r²SCAN+rVV10 run on hexagonal HgO [P3121] finished: mass density = 11.21 g cm⁻³, crystal binding energy relative to isolated atoms = 2.24 eV per atom; vs experimental value: density 11.14 g/cm³ (trigonal); HgO (Pnma): cohesive energy 401.32 kJ/mol (enthalpy of atomisation at 298.15 K)
r²SCAN+rVV10 run on tin iridium oxide (Sn₂IrO₆) [Pbcn, no. 60] finished: mass density = 8.47 g cm⁻³, formation energy with respect to competing phases = 103 meV/atom, crystal binding energy relative to isolated atoms = 5.04 eV per atom